Simulation summary

compound  space group  functional  remark  Pugh's ratio B/G  longitudinal elastic wave velocity (vl) [km/s]  transverse speed of sound [km/s]  mean sound speed [km/s]  Debye temperature θD [K]  minimum lattice contribution to the thermal conductivity [W/(m·K)]
ZrSeS  P63mc  r2SCAN+rVV10  -  1.66  3.72  2.15  2.39  245  0.53
Hf4ON  #14  DFT (r2SCAN)  metallic, and in good metals electrons carry most of the heat  1.60  5.05  2.95  3.27  392  0.99
Sr8Sb5Te  #82  r2SCAN+rVV10  metallic, and in good metals electrons carry most of the heat  1.75  3.63  2.07  2.30  209  0.40
YAsS  I4/mmm  DFT (r2SCAN)  metallic, and in good metals electrons carry most of the heat  1.53  5.76  3.40  3.77  409  0.93
Mg3Mo2O8(SeO3)  P-1  DFT (r2SCAN)  -  2.06  6.42  3.49  3.89  505  1.4
Sr2PdZn3Ga4  #115  DFT (r2SCAN)  metallic, and in good metals electrons carry most of the heat  2.24  4.02  2.13  2.38  260  0.62
ytterbium rhodium silicide (YbRh2Si2)  #139  DFT (r2SCAN)  metallic, and in good metals electrons carry most of the heat  1.64  5.48  3.18  3.53  415  1.0
LaMnInS3  #62  DFT (r2SCAN)  -  1.99  3.91  2.15  2.39  245  0.54
Ba3Zr2Se7  #139  r2SCAN+rVV10  -  2.08  4.20  2.27  2.53  242  0.50
MnWO4  P21/c  r2SCAN+U  -  1.93  6.15  3.40  3.79  498  1.4
Gd2Mo2O7  I41/a  r2SCAN+U  -  2.17  6.53  3.49  3.90  497  1.4
La2IrPt3Si4  #115  DFT (r2SCAN)  metallic, and in good metals electrons carry most of the heat  2.73  4.64  2.30  2.58  293  0.75